DFT results

When ScGeSbTe4 (P2) is calculated with hybrid DFT (HSE06) (remark: doubtful: it includes the strain energy of another functional's geometry), the energy relative to the F222 order is -1.689 meV/atom.